Computed values

At the r2SCAN+U level, tetragonal Fr₂NiF₅ (P4/mmm, No. 123) shows an electron eff. mass (ab plane) of 13 m_0.

According to r2SCAN, monoclinic LaBiO₃ (P2₁/c, No. 14) has a conduction-band effective mass along b of 0.45 m_0, an effective electron mass along c* of 0.66 m_0 and an effective mass of electrons along the crystallographic a axis of 1.6 m_0.

At the r2SCAN+rVV10 level, tetragonal Cs₂MgBr₄ (I4/mmm, No. 139) shows an electron eff. mass (ab plane) of 0.35 m_0 and a me*[001] of 0.47 m_0.

At the r2SCAN+rVV10 level, tetragonal RbLiHgSe₂ (I4̄m2, No. 119) shows an electron eff. mass (ab plane) of 0.19 m_0 and a me*[001] of 0.15 m_0.

At the r2SCAN+rVV10 level, KSbP2Se6 (P21) shows a conduction-band effective mass along b of 2.2 m_0, a me* at 26° from [101̄] of 2.8 m_0 and a me* at 5° from [101] of 4.4 m_0.

According to r2SCAN, trigonal KPaTeO₆ (P3̄1c, No. 163) has an electron eff. mass (ab plane) of 43 m_0 and a me*[001] of 26 m_0.

At the r2SCAN level, tetragonal K₂Li(NH₂)₃ (P4₂/m, No. 84) shows an electron eff. mass (ab plane) of 0.52 m_0 and a me*[001] of 0.56 m_0.

According to r2SCAN+U, orthorhombic Na₂GaCrF₈ (Cmmm, No. 65) has a me*[001] of 2.1 m_0.

According to r2SCAN+rVV10, triclinic C₁₁H₂₀N₂O₃ (P1, No. 1) has a me* at 8° from [111] of 9.8 m_0, a me* at 18° from [11̄0] of 14 m_0 and a me* at 16° from [111̄] of 33 m_0.

At the r2SCAN+U level, triclinic Co₃Mn₃V₂O₁₆ (P1, No. 1) shows an effective electron mass at 20° to the c direction of 16 m_0, a me* at 8° from a of 28 m_0 and a conduction-band effective mass 21° off the ac-plane normal of 48 m_0.

According to r2SCAN, HfZrRh2Sb2 (R3m) has an electron eff. mass (ab plane) of 1.4 m_0 and a me*[001] of 1.4 m_0.

At the r2SCAN+rVV10 level, monoclinic Na₂InAsTe₄ (P2/m, No. 10) shows a me* at 8° from a of 0.19 m_0, a conduction-band effective mass along b of 0.29 m_0 and an electron effective mass me* at 8° from the (001) normal of 0.46 m_0.

According to r2SCAN, tetragonal AmCm(PO₄)₂ (I4̄m2, No. 119) has a me*[001] of 39 m_0.

According to r2SCAN+rVV10, tetragonal CuGaGeTe₄ (I4̄, No. 82) has an electron eff. mass (ab plane) of 0.51 m_0 and a me*[001] of 0.37 m_0.

At the r2SCAN level, Na2Se2O7 (P-1) shows an effective mass of electrons at an angle of 20° to the normal of the (100) plane of 0.59 m_0, an effective electron mass at 18° to the c direction of 0.67 m_0 and a me* at 23° from [111̄] of 0.71 m_0.

According to r2SCAN+rVV10, monoclinic Rb₂K₃NaBr₆ (C2/m, No. 12) has a conduction-band effective mass along b of 0.39 m_0 and an effective mass of electrons in the plane perpendicular to that direction of 0.38 m_0.